DFT results

Formula  Space group  Method  Result
Ca2Pt5Si2  P4/mmm  r2SCAN  mean Bader charge (Ca) 1.41 e; mean Bader charge (Pt) -0.97 e; mean Bader charge (Si) 1.03 e
Pt5Ga3  Cmmm  r2SCAN  mean Bader charge (Pt) -0.55 e; mean Bader charge (Ga) 0.92 e
potassium sodium indium bromide (KNaIn2Br8)  I-4m2  r2SCAN+rVV10  mean Bader charge (K) 0.85 e; mean Bader charge (Na) 0.91 e; mean Bader charge (In) 1.47 e; mean Bader charge (Br) -0.59 e
intermetallic RhPd2AgIn4  R-3m  r2SCAN  mean Bader charge (Rh) -0.75 e; mean Bader charge (Pd) -0.63 e; mean Bader charge (Ag) -0.27 e; mean Bader charge (In) 0.57 e
intermetallic Ca6PtBi2  P-62m  r2SCAN+rVV10  mean Bader charge (Ca) 1.30 e; mean Bader charge (Pt) -3.37 e; mean Bader charge (Bi) -2.21 e
intermetallic Ta2V3Fe  R-3m  r2SCAN  mean Bader charge (Ta) 0.40 e; mean Bader charge (V) 0.16 e; mean Bader charge (Fe) -1.28 e
intermetallic Cu3Au4Ga  Cmmm  r2SCAN  mean Bader charge (Cu) 0.23 e; mean Bader charge (Au) -0.27 e; mean Bader charge (Ga) 0.37 e
intermetallic CrNi6Rh2  C2/m  r2SCAN  mean Bader charge (Cr) 0.92 e; mean Bader charge (Ni) 0.00 e; mean Bader charge (Rh) -0.47 e
Ta2Ga3Al  C2/m  r2SCAN  mean Bader charge (Ta) 0.06 e; mean Bader charge (Ga) -0.24 e; mean Bader charge (Al) 0.61 e
strontium tin sulfide (SrSn3S4)  Pm  r2SCAN+rVV10  mean Bader charge (Sr) 1.53 e; mean Bader charge (Sn) 0.99 e; mean Bader charge (S) -1.12 e
cesium iron hafnium sulfide (CsFeHfS3)  P-1  r2SCAN  mean Bader charge (Cs) 0.82 e; mean Bader charge (Fe) 0.69 e; mean Bader charge (Hf) 2.14 e; mean Bader charge (S) -1.21 e
Yb(NO3)3  P21/c  r2SCAN+rVV10  mean Bader charge (Yb) 2.23 e; mean Bader charge (N) 0.90 e; mean Bader charge (O) -0.55 e
K2Li4SbAs  Pmm2  r2SCAN  mean Bader charge (K) 0.74 e; mean Bader charge (Li) 0.85 e; mean Bader charge (Sb) -2.44 e; mean Bader charge (As) -2.46 e
rubidium potassium aluminum hydride (Rb2KAlH6)  Fm-3m  r2SCAN  mean Bader charge (Rb) 0.81 e; mean Bader charge (K) 0.77 e; mean Bader charge (Al) 2.35 e; mean Bader charge (H) -0.79 e
CaLaFeMoO6  Pc  r2SCAN+U  mean Bader charge (Ca) 1.61 e; mean Bader charge (La) 2.15 e; mean Bader charge (Fe) 1.89 e; mean Bader charge (Mo) 2.33 e; mean Bader charge (O) -1.33 e
lithium manganese chromium oxide (Li5Mn3Cr2O10)  P-1  r2SCAN+U  mean Bader charge (Li) 0.90 e; mean Bader charge (Mn) 1.78 e; mean Bader charge (Cr) 1.82 e; mean Bader charge (O) -1.35 e
calcium gold sulfide (Ca6Au2S)  P2_1/c  r2SCAN  mean Bader charge (Ca) 1.23 e; mean Bader charge (Au) -2.86 e; mean Bader charge (S) -1.66 e
intermetallic Au7Ga3Sn  C2/m  r2SCAN  mean Bader charge (Au) -0.41 e; mean Bader charge (Ga) 0.72 e; mean Bader charge (Sn) 0.73 e
K3BrCl2  P-3m1  r2SCAN+rVV10  mean Bader charge (K) 0.84 e; mean Bader charge (Br) -0.83 e; mean Bader charge (Cl) -0.85 e
HfAl4C4  P-3m1  r2SCAN  mean Bader charge (Hf) 2.10 e; mean Bader charge (Al) 2.37 e; mean Bader charge (C) -2.90 e
intermetallic Nb12MnAl3  Pmmm  r2SCAN  mean Bader charge (Nb) 0.12 e; mean Bader charge (Mn) -0.59 e; mean Bader charge (Al) -0.28 e
intermetallic TbAl3  R-3m  r2SCAN  mean Bader charge (Tb) 1.19 e; mean Bader charge (Al) -0.40 e
cesium silver fluoride (CsAg5F8)  C2/m  r2SCAN  mean Bader charge (Cs) 0.92 e; mean Bader charge (Ag) 0.96 e; mean Bader charge (F) -0.71 e
gold aluminum telluride (AuAlTe2)  Pccm  r2SCAN+rVV10  mean Bader charge (Au) -0.20 e; mean Bader charge (Al) 1.97 e; mean Bader charge (Te) -0.89 e
Fr3IF2  Immm  r2SCAN+rVV10  mean Bader charge (Fr) 0.87 e; mean Bader charge (I) -0.81 e; mean Bader charge (F) -0.90 e
strontium calcium bismuth nitride (Sr2CaBiN)  P4/mmm  r2SCAN+rVV10  mean Bader charge (Sr) 1.35 e; mean Bader charge (Ca) 1.39 e; mean Bader charge (Bi) -2.04 e; mean Bader charge (N) -2.05 e
barium lead thorium oxide (Ba3Pb2ThO9)  P-3m1  r2SCAN  mean Bader charge (Ba) 1.60 e; mean Bader charge (Pb) 2.13 e; mean Bader charge (Th) 2.69 e; mean Bader charge (O) -1.31 e
intermetallic Ag2Zn  P-3m1  r2SCAN  mean Bader charge (Ag) -0.13 e; mean Bader charge (Zn) 0.27 e
ruthenium zinc phosphide (Ru2Zn2P)  P4/mbm  r2SCAN  mean Bader charge (Ru) -0.34 e; mean Bader charge (Zn) 0.42 e; mean Bader charge (P) -0.16 e
intermetallic Fe2PtCu  Cmmm  r2SCAN  mean Bader charge (Fe) 0.53 e; mean Bader charge (Pt) -0.97 e; mean Bader charge (Cu) -0.09 e
calcium gold silicide (Ca4Au5Si2)  P2/m  r2SCAN  mean Bader charge (Ca) 1.43 e; mean Bader charge (Au) -0.99 e; mean Bader charge (Si) -0.38 e
intermetallic IrInSn2  Cmcm  r2SCAN  mean Bader charge (Ir) -1.31 e; mean Bader charge (In) 0.59 e; mean Bader charge (Sn) 0.36 e